Computed values

180° domain wall on the (31$\bar{4}$0) plane in wurtzite CuI, IDB* model, kink interval 3½ cells, step mechanism: kink motion, biaxial strain (in the plane perpendicular to the polarization axis): +3% by r²SCAN+rVV10 (remark: not checked against measurements) -> wall energy 40 mJ/m², barrier for the whole wall to move one step 27.4 mJ/m², field that removes the barrier for the whole wall to move at 0 K 22 MV/cm, change in polarization across the wall 49.4 μC/cm²